LAK on r²SCAN geometries predicts that an O atom (bonded to 2 In and 1 Ga; 2.67 Å from the defect) at interstitial H (charge -1; as H on metal; nearest metals Zn at 1.7 Å, In at 1.9 Å, In at 2.8 Å, Zn at 3.0 Å and Zn at 3.2 Å) in amorphous indium gallium zinc oxide with an atomic ratio of In:Ga:Zn = 3:1:2 (remark: such values missed their lab check; a learned potential made the glass; usually not the lowest form at this charge; includes a lasting rearrangement of the glass) has a NQCC C_Q for ¹⁷O of 5.20 MHz.
LAK on r²SCAN geometries gives an O atom (bonded to 2 Ga and 2 Zn; 3.61 Å from the defect) at interstitial H (charge -1; as a hydroxyl; nearest metals Ga at 2.3 Å, Ga at 2.4 Å, Ga at 2.7 Å, Zn at 2.7 Å and Zn at 2.7 Å) in amorphous form of InGaZnO4 (remark: such values missed their lab check; a learned potential made the glass; the structure isn't a minimum in HSE06; it may ionize in a larger cell; metals trap two of the electrons, and in HSE06 such forms are almost never as stable as charge +1; includes a lasting rearrangement of the glass; the sign means little, as η is near 1) a NQCC C_Q for ¹⁷O of -3.08 MHz.
LAK on r²SCAN geometries gives an O atom (bonded to 4 Zn; 3.19 Å from the defect) at an O vacancy (charge 0; the missing O was bonded to 4 Zn; nearest metals Zn at 1.5 Å, Zn at 1.8 Å, Zn at 1.9 Å, Zn at 2.8 Å and Zn at 3.3 Å) in amorphous indium gallium zinc oxide with an atomic ratio of In:Ga:Zn = 1:1:4 (remark: such values missed their lab check; a learned potential made the glass) a NQCC C_Q for ¹⁷O of 3.53 MHz.
HSE06 on r²SCAN geometries predicts that an O atom (bonded to 3 In and 1 Ga; to 2 In and 1 Ga without the defect; 3.07 Å from the defect) at an O vacancy holding one H (charge +1; as H on metal; the missing O was bonded to 1 In and 2 Ga; nearest metals Ga at 1.8 Å, Ga at 2.2 Å, In at 2.5 Å, Ga at 2.8 Å and In at 3.6 Å) in a-InGaO (In:Ga = 1:1) (remark: such values missed their lab check; a learned potential made the glass) has a NQCC C_Q for ¹⁷O of 3.52 MHz.
HSE06 on r²SCAN geometries predicts that an O atom (bonded to 2 In and 1 Zn at 1.94 to 2.08 Å) in amorphous indium gallium zinc oxide with an atomic ratio of In:Ga:Zn = 4:1:1 (defect-free, quenched sample 2) (remark: such values missed their lab check; a learned potential made the glass) has a NQCC C_Q for ¹⁷O of 5.19 MHz.
HSE06 on r²SCAN geometries gives an O atom (bonded to 3 In; 2.88 Å from the defect) at interstitial H (charge -1; as H on metal; nearest metals In at 1.9 Å, In at 2.0 Å, Ga at 3.2 Å, Ga at 3.3 Å and In at 3.3 Å) in amorphous In-Ga-Zn oxide (In:Ga:Zn = 2:1:1) (remark: such values missed their lab check; a learned potential made the glass; usually not the lowest form at this charge) a NQCC C_Q for ¹⁷O of 4.32 MHz.
LAK on r²SCAN geometries gives an O atom (of a hydroxyl; neighbours Ga at 1.90 Å (which has 5 O), Ga at 2.00 Å (6 O); H at 0.963 Å; 0.96 Å from the defect) at interstitial H (charge -1; as a hydroxyl; nearest metals Ga at 2.4 Å, Ga at 2.4 Å, Ga at 2.5 Å, In at 2.7 Å and In at 2.9 Å) in amorphous indium gallium zinc oxide with an atomic ratio of In:Ga:Zn = 1:4:1 (remark: such values missed their lab check; a learned potential made the glass; metals trap two of the electrons, and in HSE06 such forms are almost never as stable as charge +1; includes a lasting rearrangement of the glass; the sign means little, as η is near 1) a NQCC C_Q for ¹⁷O of 7.50 MHz and a ηQ of 0.91.
LAK on r²SCAN geometries gives an O atom (bonded to 1 Ga and 3 Zn; 3.30 Å from the defect) at interstitial H (charge -1; as a hydroxyl; nearest metals Zn at 2.5 Å, Ga at 2.6 Å, Zn at 2.6 Å, Zn at 2.6 Å and Zn at 2.6 Å) in a-GaZnO (Ga:Zn = 1:1) (remark: such values missed their lab check; a learned potential made the glass; it may ionize in a larger cell; metals trap two of the electrons, and in HSE06 such forms are almost never as stable as charge +1; includes a lasting rearrangement of the glass) a NQCC C_Q for ¹⁷O of 2.91 MHz.
LAK on r²SCAN geometries predicts that an O atom (bonded to 3 In; 2.93 Å from the defect) at an O vacancy holding one H (charge +1; as H on metal; the missing O was bonded to 3 In and 1 Ga; nearest metals Ga at 1.8 Å, In at 2.4 Å, In at 2.5 Å, In at 2.5 Å and Ga at 3.6 Å) in amorphous In-Ga-Zn oxide (In:Ga:Zn = 2:1:2) (remark: such values missed their lab check; a learned potential made the glass) has a NQCC C_Q for ¹⁷O of 4.89 MHz.
HSE06 on r²SCAN geometries predicts that an O atom (bonded to 1 In, 1 Ga and 1 Zn; 3.87 Å from the defect) at an O vacancy (charge 0; the missing O was bonded to 2 Ga and 1 Zn; nearest metals Ga at 1.6 Å, Ga at 1.6 Å, Zn at 2.4 Å, Zn at 3.2 Å and Zn at 3.6 Å) in amorphous indium gallium zinc oxide with an atomic ratio of In:Ga:Zn = 1:1:2 (remark: such values missed their lab check; a learned potential made the glass) has a NQCC C_Q for ¹⁷O of 3.74 MHz.
r²SCAN gives an O atom (bonded to 3 Ga; 3.59 Å from the defect) at an O vacancy holding two H (charge 0; as two H on metals; the missing O was bonded to 1 In, 1 Ga and 2 Zn; nearest metals Zn at 1.7 Å, Ga at 1.9 Å, Zn at 2.3 Å, In at 2.4 Å and Zn at 3.5 Å) in amorphous In-Ga-Zn oxide (In:Ga:Zn = 1:3:2) (remark: such values missed their lab check; a learned potential made the glass) a NQCC C_Q for ¹⁷O of 5.39 MHz and a ηQ of 0.32.
r²SCAN predicts that an O atom (bonded to 1 Ga and 3 Zn; 3.54 Å from the defect) at an O vacancy holding one H (charge -1; as H on metal; the missing O was bonded to 1 In, 1 Ga and 1 Zn; nearest metals Ga at 1.7 Å, In at 2.1 Å, Zn at 2.5 Å, Ga at 2.9 Å and Ga at 3.1 Å) in amorphous indium gallium zinc oxide with an atomic ratio of In:Ga:Zn = 1:2:1 (remark: such values missed their lab check; a learned potential made the glass; it may ionize in a larger cell; metals trap two of the electrons, and in HSE06 such forms are almost never as stable as charge +1) has a NQCC C_Q for ¹⁷O of -3.36 MHz and a ηQ of 0.80.
r²SCAN gives an O atom (bonded to 1 In and 4 Zn; 2.95 Å from the defect) at an O vacancy holding one H (charge +1; as H on metal; the missing O was bonded to 1 In and 3 Zn; nearest metals Zn at 2.0 Å, Zn at 2.0 Å, In at 2.4 Å, Zn at 2.4 Å and Zn at 3.2 Å) in a-InZnO (In:Zn = 1:3) (remark: such values missed their lab check; a learned potential made the glass) a NQCC C_Q for ¹⁷O of 1.64 MHz and a ηQ of 0.86.
r²SCAN predicts that an O atom (bonded to 4 In; 2.99 Å from the defect) at an O vacancy holding two H (charge 0; as two H on metals; the missing O was bonded to 3 In and 1 Zn; nearest metals In at 2.1 Å, In at 2.2 Å, Zn at 2.3 Å, In at 3.1 Å and In at 3.2 Å) in amorphous indium gallium zinc oxide with an atomic ratio of In:Ga:Zn = 10:1:1 (remark: such values missed their lab check; a learned potential made the glass) has a NQCC C_Q for ¹⁷O of -2.75 MHz and a ηQ of 0.31.
LAK on r²SCAN geometries gives an O atom (bonded to 3 In; 2.51 Å from the defect) at an O vacancy (charge +2; the missing O was bonded to 4 In; nearest metals In at 2.3 Å, In at 2.3 Å, In at 2.6 Å, In at 2.6 Å and In at 3.3 Å) in amorphous indium gallium zinc oxide with an atomic ratio of In:Ga:Zn = 4:2:3 (remark: such values missed their lab check; a learned potential made the glass) a NQCC C_Q for ¹⁷O of 5.79 MHz.
HSE06 on r²SCAN geometries gives an O atom (bonded to 2 Ga and 1 Zn; 3.30 Å from the defect) at an O vacancy (charge +2; the missing O was bonded to 1 Ga and 2 Zn; nearest metals Zn at 2.4 Å, Zn at 2.5 Å, Ga at 2.7 Å, In at 2.9 Å and Ga at 3.4 Å) in amorphous indium gallium zinc oxide with an atomic ratio of In:Ga:Zn = 5:1:3 (remark: such values missed their lab check; a learned potential made the glass) a NQCC C_Q for ¹⁷O of 5.49 MHz.
LAK on r²SCAN geometries gives an O atom (bonded to 4 In; 3.92 Å from the defect) at interstitial H (charge -1; as a hydroxyl; nearest metals In at 2.7 Å, In at 2.7 Å, In at 2.8 Å, In at 3.0 Å and In at 3.1 Å) in amorphous form of In2O3 (remark: such values missed their lab check; a learned potential made the glass; it may ionize in a larger cell; metals trap two of the electrons, and in HSE06 such forms are almost never as stable as charge +1) a NQCC C_Q for ¹⁷O of 2.47 MHz.
HSE06 on r²SCAN geometries predicts that an O atom (bonded to 1 In and 2 Zn; 3.40 Å from the defect) at an O vacancy holding one H (charge +1; as H on metal; the missing O was bonded to 3 In and 1 Zn; nearest metals In at 2.0 Å, In at 2.3 Å, In at 2.5 Å, Zn at 2.6 Å and Zn at 2.6 Å) in a-InZnO (In:Zn = 1:1) (remark: such values missed their lab check; a learned potential made the glass) has a NQCC C_Q for ¹⁷O of 3.52 MHz.
HSE06 on r²SCAN geometries gives an O atom (bonded to 3 In and 1 Zn; 3.49 Å from the defect) at interstitial H (charge +1; as a hydroxyl; nearest metals Zn at 2.3 Å, In at 2.6 Å, In at 2.7 Å, In at 2.8 Å and In at 2.8 Å) in a-InZnO (In:Zn = 2:1) (remark: such values missed their lab check; a learned potential made the glass) a NQCC C_Q for ¹⁷O of -2.89 MHz.